Calculated properties

crystal & space group & system & theory & result \\
\hline
Ti$_{5}$In$_{4}$ & I4/mmm & - & MACE-MPA-0 (machine-learned potential) & volume 19.4 Å3/atom \\
Cr6IrRh & Pm-3 & - & LDA & near-Fermi-level density of states (DOS, window half-width ≈ 0.2 eV) 1.551 states/eV per atom \\
UNi$_{2}$P$_{2}$ & I4/mmm & +2.25% strain along [110], no Poisson relaxation & PBEsol+SOC & near-Fermi-level density of states (DOS, window half-width ≈ 0.2 eV) 1.355 states/eV per atom; highest spin magnetic moment among all atomic sites 1.280 Bohr magnetons; largest absolute orbital contribution to an atom's magnetic moment 1.545 Bohr magnetons \\
BaHSI & P63mc & - & HSE06 & enthalpy of formation -1.47 eV atom⁻¹ \\